DFT results

We ran v2-sregTM on Sr2CaAu [Pnma] and found that its N(E) within ~0.4 eV of EF is 0.945 states/eV per atom.
When Ba2ZnBiSb [Cmc21] is calculated with PET-OMat-S (machine-learned potential), the E_form is -0.76 eV atom⁻¹.
We ran DFT (r2SCAN) on Co incorporated on the Ru sublattice in YRuGa5 [P4/mmm] (sublattice concentration 1/4) and found that its unit cell dimension a is 4.259 angstrom, its c lattice constant is 6.851 angstrom, its ⟨d⟩ from the doped site to its 8 NNs is 2.453 angstrom and its atomic volume change ΔΩ/Ω0 is -1.424 %.
We ran DFT-PBEsol on the (110) surface of V5WRu4 [P4/mmm] (6.3 Å film) and found that its work function is 4.81 eV.
When S incorporated on the F sublattice in lutetium(III) fluoride [Pm-3m] (sublattice concentration 1/24) is calculated with hybrid DFT (HSE06) (remark: doubtful: it includes the strain energy of another functional's geometry), the substitutional energy is 5.83 eV.
When LiCaCoH6 (110) [F-43m] (9.4 Å thick layer) is calculated with DFT (LDA), the conduction band minimum below the vacuum level is 3.25 eV.
We ran r²SCAN+rVV10 on IrZn2Ge [P63/mmc] and found that its N(E) within ~0.2 eV of EF is 0.183 states/eV per atom.
We ran N12 on ScPtPdNi [Pmmm] and found that its N(E) within ~0.4 eV of EF is 0.911 states/eV per atom, its spin polarization P close to the Fermi level is -9.96 % and its highest spin moment of any atom is 0.149 μB.